{"compound": "MgCp2 adsorbed on bare monoclinic HfO2(-111)", "system": "adsorbed as the whole molecule, 0.76 per square nanometre", "method": "rev-vdW-DF2//r²SCAN+rVV10", "remark": "not checked against measurements; partly dissociated, with a bond stretched by over 18%", "energy of adsorption, negative when adsorption is favorable [eV]": -2.11}